First-principles data

r²SCAN predicts that Al₆PtRu₅ in C2/m has a mean distance from Ru to its 8 nearest neighbours of 2.583 Å and a mean distance from Pt to its 8 nearest neighbours of 2.616 Å.